Relaxed structures from a DFT study of the aqueous cleavage of the Ge-Si bond of Ge(SiH3)2(OH)-SiH3 (a cluster model of SiGe) by HF2⁻ with NH4⁺; 3 further explicit waters, its parts already together

They can include metastable forms and fragments. Learned potentials proposed many of the starting structures.

The reactants' complex (2 F, 1 Ge, 21 H, 1 N, 4 O and 3 Si atoms, singlet), relaxed in B3LYP-D4 in a continuum of water:
32
pbc="F F F"
O -0.09 -0.1 -0.131
Ge -1.109 -0.724 -1.548
Si -2.879 -1.998 -0.543
Si -1.86 1.318 -2.555
Si 0.382 -2.014 -2.917
F 2.649 2.091 2.058
F 0.741 2.459 3.276
N -1.336 1.467 1.744
O 1.709 1.967 -0.522
O 1.391 -1.984 1.096
O 3.43 -0.453 2.053
H 0.433 -0.821 0.313
H -3.815 -2.492 -1.586
H -2.313 -3.157 0.194
H -3.622 -1.135 0.412
H -0.707 2.069 -3.112
H -2.537 2.152 -1.528
H -2.819 1.008 -3.646
H 0.953 -3.13 -2.119
H 1.488 -1.152 -3.407
H -0.358 -2.572 -4.078
H 1.654 2.29 2.71
H -1.833 2.224 1.263
H -2.008 0.934 2.305
H -0.884 0.834 1.028
H -0.6 1.87 2.363
H 2.086 2.055 0.378
H 1.07 1.222 -0.437
H 2.157 -1.464 1.452
H 1.773 -2.582 0.436
H 3.153 0.496 2.092
H 3.698 -0.676 2.957

The products' complex (2 F, 1 Ge, 21 H, 1 N, 4 O and 3 Si atoms, singlet), relaxed in B3LYP-D4 in a continuum of water:
32
pbc="F F F"
O 0.17 -1.369 -1.504
Ge 0.397 0.402 -1.039
Si 0.754 0.919 1.277
Si 0.532 1.891 -2.91
Si -2.318 3.475 -0.139
F -1.578 0.515 -0.897
F 2.351 0.066 -1.198
N 1.124 -3.055 0.501
O 3.646 -1.705 0.313
O -2.66 -0.95 1.035
O -0.801 -2.374 2.471
H -0.781 -1.534 -1.609
H 1.508 -0.184 1.924
H -0.514 1.143 2.012
H 1.575 2.156 1.342
H 1.186 1.178 -4.038
H 1.367 3.063 -2.539
H -0.804 2.368 -3.345
H -2.971 3.165 -1.432
H -2.628 4.884 0.223
H -0.846 3.344 -0.262
H -2.827 2.587 0.93
H 2.087 -2.691 0.645
H 1.15 -4.063 0.322
H 0.512 -2.85 1.322
H 0.73 -2.543 -0.325
H 3.211 -1.01 -0.241
H 3.979 -1.232 1.09
H -3.288 -1.554 0.611
H -2.29 -0.403 0.298
H -1.461 -1.836 1.966
H -0.51 -1.802 3.196

An intermediate (2 F, 1 Ge, 21 H, 1 N, 4 O and 3 Si atoms, singlet), relaxed in B3LYP-D4 in a continuum of water:
32
pbc="F F F"
O -1.45 0.568 -0.357
Ge -0.587 1.692 0.757
Si -2.312 2.691 2.101
Si 1.28 2.845 -0.252
Si 3.248 -0.056 -2.109
F 0.202 0.515 1.929
F -1.476 -3.646 0.582
N -3.003 -1.375 0.895
O 0.464 -2.864 -0.512
O 0.046 -0.763 -2.158
O 2.016 -1.394 1.1
H 1.05 -2.369 0.13
H -1.677 3.384 3.247
H -3.203 1.604 2.577
H -3.068 3.656 1.267
H 2.518 2.103 0.069
H 1.056 2.946 -1.712
H 1.319 4.198 0.356
H 3.818 -0.284 -0.703
H 3.959 1.267 -2.366
H 4.242 -0.959 -2.836
H -0.877 0.135 -1.046
H -3.11 -1.12 1.883
H -2.452 -0.628 0.401
H -2.49 -2.28 0.819
H -3.933 -1.464 0.472
H 0.226 -2.18 -1.193
H -0.58 -3.282 0.081
H 1.02 -0.469 -2.236
H -0.282 -0.833 -3.069
H 2.617 -0.951 0.469
H 1.419 -0.686 1.417
